Simulation summary

formula	space group	system	method	result
FrInO2	I-42d	neutral In vacancy, 32-atom cell	r2SCAN meta-GGA	total spin moment per cell 3 μ_B; largest single-site spin moment (m_max) 0.660 μ_B
Ca2RuIr3Si4	P-4m2	neutral Ru interstitial, 40-atom cell	HSE06 hybrid DFT	N(E) within ~0.4 eV of EF 0.296 states/eV per atom